Computed values

MoSi2 (C11b), (103)[010] symmetric tilt GB, Al on Si site, solute concentration at the boundary of 1 atom/0.99 nm² | PBEsol (remark: not checked against measurements) | free-surface minus interface segregation energy per solute atom (Rice-Wang, negative = embrittling), with the most stable site on either fracture surface 0.36 eV
Y at the Cu(111)/α-quartz SiO2(0001) coincidence interface with O-terminated SiO2, 1 solute per 0.66 nm², 4:1 surface unit cell match, twist angle 0°, SiO2 strain 2.8% and 2.8% | r²SCAN (remark: this method missed its lab check; an idealized interface, with no sites tried inside the SiO2; may depend strongly on the coverage; the conductor would break within itself first; the bare oxygen-rich face may have a lower form) | change in ideal work of separation per segregant atom, Rice-Wang thermodynamic model, segregant on the Cu fracture surface (negative if embrittling) 3.26 eV | change in work of separation per area for cleavage that leaves the solute on copper 0.79 J m⁻²
Mg at the fcc Rh Σ7 (321)[-111] symmetric tilt GB, solute concentration at the boundary of 1 atom/0.81 nm² | r²SCAN (remark: only its sign was checked against measurements; the host has moments that may be an artifact) | free-surface minus interface segregation energy per solute atom (Rice-Wang, negative = embrittling), with the most stable site on either fracture surface -0.97 eV | change in work of separation per unit area (solute at its most stable site on either fracture surface) -0.19 J m⁻²
P_Si substitutional defect at the coincidence-site-lattice interface of Si-terminated CoSi2(111) and Ti(0001), Γ = 1/0.86 atoms/nm², 7:12 interface supercell, twisted by 10.9°, Ti lattice strained -2.2% and -2.2% | PBEsol (remark: the same calculation in r2SCAN missed its lab check; an idealized interface, with no sites tried inside the Ti; the partner has distorted; the fracture surfaces are metastable; the interface was relaxed in a higher electronic state; the conductor would break within itself first) | change in ideal work of separation per segregant atom, Rice-Wang thermodynamic model, segregant on the Ti fracture surface (negative if embrittling) 0.00 eV
substitutional W on Sc sites at the Al3Sc(111)/TaN(0001) interface (WC-type TaN, N-terminated), 1 solute per 0.87 nm², 1:4 surface unit cell match, twist angle 0°, TaN strain -1.6% and -1.6% | r²SCAN (remark: this method missed its lab check; an idealized interface, with no sites tried inside the TaN; the conductor would break within itself first; the fracture surfaces are metastable) | Rice-Wang strengthening energy per solute atom (positive = strengthening, negative = embrittling), solute remaining on the Al3Sc surface -0.76 eV | ΔW_sep (solute on the Al3Sc fracture surface) -0.14 J m⁻²
interfacial Mn replacing Al in the CSL-matched interface of NiAl(110) with a two-layer graphene stack, one solute atom per 1.04 nm², matched at 9:20 surface cells, rotated by 30°, graphene strained by 0.8% and -1.2% | r2SCAN+rVV10 (remark: the same calculation in r2SCAN missed its lab check; an idealized interface, with no sites tried inside the graphene) | Rice-Wang strengthening energy per solute atom (positive = strengthening, negative = embrittling), solute remaining on the NiAl surface 0.00 eV | ΔW_sep (solute on the NiAl fracture surface) 0.00 J m⁻²
Ru substituting for Ti at the coincidence interface of C54 TiSi2(001) with Ti-terminated TiN(111), one solute atom in 1.38 nm², cells matched 7:19 at the surfaces, in-plane twist 4.2°, TiN strains -3.1% and -3.6%, abc setting ordered shortest to longest | RPBE (remark: the same calculation in r2SCAN missed its lab check; an idealized interface, with no sites tried inside the TiN; the host has moments that may be an artifact; the interface was relaxed in a higher electronic state; the conductor would break within itself first) | Rice-Wang strengthening energy per solute atom (positive = strengthening, negative = embrittling), solute remaining on the TiN surface 1.82 eV
F at the Σ5 (310)[001] symmetric tilt grain boundary in fcc Au, one solute atom per 0.54 nm² | r²SCAN (remark: only its sign was checked against measurements) | solute-induced change in the work of separation per solute atom in the Rice-Wang model, solute staying where cleavage leaves it (negative = embrittling) -0.23 eV | ΔW_sep per unit area, no solute redistribution after cleavage -0.07 J m⁻²